{"compound": "Cr₃Mn₃Zn₂C₂", "space_group": "P-4m2", "system": "(110)-plane biaxial strain: -0.75%", "method": "PBE", "N(E) within ~0.2 eV of E_F [states/eV per atom]": 0.866, "spin polarisation of the electronic states near the Fermi level [%]": 21.13, "maximum atom-resolved spin moment [μB]": 2.079, "strain energy [meV per atom]": 1.268, "average of the two in-plane principal stresses (tension taken as positive) [GPa]": -2.144}